DFT results

Crystal & Symmetry & System & Method & Remark & Result \\
\hline
Si5C3Ge2 & Imm2 & at 3 GPa & DFT-PBE & - & density of states within about 0.2 eV of the Fermi level 0.175 states/eV per atom \\
NbW$_{3}$Se$_{8}$ & Imm2, No. 44 & biaxial ε$_{∥}$ = -2%, (010) plane & PBE+D3(BJ) & - & volume 19.5 Å³ per atom \\
Cs4TiGeCl12 & R-3m & - & DFT (LDA) & doubtful: it includes the strain energy of another functional's geometry & formation energy -1.82 eV per atom \\
TiPtS$_{2}$Se$_{2}$ & P2/m, No. 10 & - & MACE-MPA-0+D3(BJ) (machine-learned potential) & - & bulk modulus 36 GPa \\